crystal; space group; case; functional; remark; result
vanadyl molybdate (VMoO₅); P4/n; Ge at the O position (2-fold site), substitution level 1/20; r2SCAN meta-GGA; -; "density of states within about 0.4 eV of the Fermi level 0.186 states/eV per atom; spin polarisation near the Fermi level 90.05 %; net spin moment of the cell 8 μB; largest spin moment on one atom 2.071 μB"
chromium tetraboride (CrB₄); Immm; P at the B position, substitution level 1/24; optB88-vdW; -; density of states within about 0.4 eV of the Fermi level 0.162 states/eV per atom
sodium lanthanum selenide NaLaSe₂; R3̄m; (101̄0) surface plane, 12.5 Å thick film; HSE06 hybrid DFT; -; ionization energy 5.20 eV
Sc₆SeSi₂Te₃; P1̄; neutral antisite Sc on the Si sublattice, 36-atom host supercell; r2SCAN+SOC; -; density of states within about 0.4 eV of the Fermi level 0.504 states/eV per atom
Cl₄GaOTa; C2; -; TM; doubtful: it includes the strain energy of another functional's geometry; energy of formation -1.54 eV/atom
ordered Cd₀.₅Hg₀.₅S; Fdd2; -; HSE06 hybrid DFT; -; "lattice constant a 8.352 Å; lattice constant b 8.354 Å; lattice constant c 11.84 Å; density 6.065 g/cm³; mean distance to the nearest neighbour 2.555 Å; mean distance from S to its 4 nearest neighbours 2.560 Å"
NiAuSn₃ intermetallic; P2₁/c; -; GGA-PBEsol; -; volume 20.3 Å³/atom
calcium tantalum niobium nitride Ca₃TaNb₃N₈; R3̄m; -; r2SCAN+SOC; -; density of states within about 0.4 eV of the Fermi level 0.243 states/eV per atom
Ag₂Au₃Cu₃In₆Sn₂; Fmm2; -; optB88-vdW; -; density of states within about 0.4 eV of the Fermi level 0.316 states/eV per atom
V₅Ir intermetallic; Cmmm; (010) surface plane, 6.2 Å thick film; HSE06 hybrid DFT; doubtful: it includes the strain energy of another functional's geometry; surface energy 3.53 J/m2
strontium calcium iridium oxide Sr₃CaIrO₆; R3̄c; F at the O position, substitution level 1/24; r2SCAN meta-GGA; -; "lattice constant a 9.752 Å; lattice constant c 11.48 Å; mean distance from the doped site to its nearest neighbour 2.179 Å; change in volume per atom 0.154 %"
Ba₆PtNi intermetallic; P3̄1c; Co at the Pt position, substitution level 1/4; DFT-LDA; doubtful: it includes the strain energy of another functional's geometry; substitution energy 3.07 eV
Li3AlGa2O6; Cm; (010) surface, 13.8 Å film; GGA-PBEsol; -; ionization energy 5.96 eV
(100) SbSc₄Te₃ surface; I4/mmm; 8.7 Å thick film; r2SCAN meta-GGA; -; work function 3.24 eV
Ti₃TaAl₄ intermetallic; C2/m; Zn at the Al position (site 1 of 2), substitution level 1/16; r2SCAN meta-GGA; -; density of states within about 0.4 eV of the Fermi level 0.698 states/eV per atom
Cs2AgAuCl2Br4; I4/mmm; -; PET-OMat-S+D3(BJ) (machine-learned potential); without LO-TO splitting; top optical phonon 294 cm-1